Calculated properties

Y4STe5 [No. 12] | HISS | atomic volume 33.0 A^3/atom
RhZnSi2 [No. 129], +4.5% [010] uniaxial strain | r2SCAN meta-GGA | atomic volume 14.7 A^3/atom
Zr6SiSb2 [No. 189] | PET-OMAD-S (machine-learned potential) | atomic volume 21.1 A^3/atom
Sc2LaSi4 [No. 71], ε_biax = -1% in the (001) plane | SG4 | atomic volume 18.7 A^3/atom